Compound & Space group & Method & Theoretical band gap [eV] \\
\hline
CrNb$_{15}$O$_{13}$ & No. 129 & DFT (r2SCAN) & 0.00 \\